First-principles data

Calculations on As incorporated on the Sb sublattice in ordered Cs<sub>0.5</sub>Na<sub>0.5</sub>CdSb [P-3m1] (1 in 8) with r²SCAN (remark: doubtful) yield a unit-cell parameter c of 9.604 Å.